First-principles data

| Compound | Space group | Case | Theory | Remark | Result |
|---|---|---|---|---|---|
| AlMo2 | P-3m1 | neutral aluminum-on-molybdenum antisite, 27 atoms/cell | GGA-PBEsol | - | density of states within about 0.4 eV of the Fermi energy 0.495 states/eV per atom |
| PbSrGe | Pnma | - | MACE-MPA-0 (machine-learned potential) | - | formation energy per atom -0.4 eV/atom |
| MgPdAuZn | - | (110) film, about 13 Å thick | GGA-PBEsol | - | density of states within about 0.2 eV of the Fermi energy 0.397 states/eV per atom |
| CoCr2B2 | P4/mbm | - | GGA-PBEsol | - | density of states within about 0.2 eV of the Fermi energy 0.909 states/eV per atom; spin polarization P close to the Fermi level -37.82 %; isotropic shear modulus μ (Hill approximation) 179.0 GPa; polycrystalline Young's modulus (Hill) 453.0 GPa; elastic stiffness coefficient c11 543.0 GPa; elastic stiffness coefficient c12 164.2 GPa |
| Bi2Sr3Ba3SbCl3 | Cm | - | GGA-PBEsol | - | formation energy per atom -1.5 eV/atom |
| LaCo2Zn5 | Immm | neutral Zn interstitial, 32-atom cell | HSE | - | density of states within about 0.4 eV of the Fermi energy 0.441 states/eV per atom |
| orthorhombic RuB2 | - | antimony at the ruthenium position, substitution level 1/8 | DFT-LDA | doubtful: it includes the strain energy of another functional's geometry | substitution energy 6.6 eV |
| RbKZn2P2 | P-3m1 | (11-20) surface, 10.1 Å film | DFT-LDA | - | electron affinity 2.5 eV |
| HfPt3S2Se6 | Cm | neutral Se vacancy (site 4 of 6), 24-atom cell | PBE0 | doubtful: the run may have ended in a false, metastable or unconverged electronic or spin state | calculated E_gap (HOMO-LUMO) 0.000 eV |
| Zr2Ge | I4/mcm | (101) facet, 10.4 Å slab | DFT-LDA | doubtful: it includes the strain energy of another functional's geometry | surface energy per unit area 2.2 J/m² |
| Ni2FeNb | I4/mmm | - | optB86b-vdW | - | density of states within about 0.2 eV of the Fermi energy 0.821 states/eV per atom; average band velocity magnitude at EF 2.709 10⁵ m/s; spin polarization P close to the Fermi level -56.74 %; maximum spin magnetic moment on a single atom 1.633 Bohr magnetons |
| Ga5AuTe8 | P-42m | neutral gallium-on-tellurium antisite (next to 1 Au and 2 Ga), pure-element reservoirs, 28-atom supercell | HSE | doubtful: it includes the strain energy of another functional's geometry | ΔEf 1.7 eV |